Simulation summary

1. BAs(110) on top of CuAlS2(101): r²SCAN+rVV10 work of separation 0.772 J/m², shortest distance across 1.90 Å, interface dipole -0.0913 eV
2. P-6m2 NbN(10-10) on Cc Cu2SiS3(010): r²SCAN+rVV10 with HSE06 band edges (remark: this method failed a lab check: a barrier's change between two metals on one substrate) electron barrier 1.66 eV, hole barrier 0.845 eV